Computed values

According to AM05, Ge4Si (C2/m) (remark: doubtful: it includes the strain energy of another functional's geometry) has an E_f of 0.02 eV/atom. At the MACE-MPA-0 (machine-learned potential) level, SnNa4O3 (Cc) shows an E_f of -1.51 eV/atom. According to DFT (PBE), Ni4GeS8 (F-43m) has an E_f of -0.23 eV/atom. At the DFT (PBE) level, Hf2LaCsSe6 (P-6m2) (remark: doubtful: it includes the strain energy of another functional's geometry) shows an E_f of -1.39 eV/atom.